gaseous AlClBr, name: bromochloroaluminium
functional: PBE0-D3(BJ)//ωB97X-D3(BJ)
remark: not checked against measurements
vertical ionization energy: 8.73 eV
vertical electron affinity: 1.79 eV
adiabatic electron affinity: 2.30 eV
anion vertical detachment energy: 2.81 eV

a-In–Ga–Zn–O with cation ratio In:Ga:Zn = 1:3:2, O atom (neighbours Ga at 1.87 Å (which has 3 O), Ga at 1.88 Å (4 O), In at 2.16 Å (5 O); 2.95 Å from the defect) at an O vacancy holding one H (charge 0; as H on metal; the missing O was bonded to 3 Ga; nearest metals Ga at 1.9 Å, Ga at 1.9 Å, Ga at 2.5 Å, Ga at 3.3 Å and Ga at 3.3 Å)
functional: r2SCAN
remark: a learned potential made the glass; this form is never the stable one in HSE06
net s spin on the atom (in its PAW sphere): 0.009 electrons
net p spin on the atom (in its PAW sphere): 0.084 electrons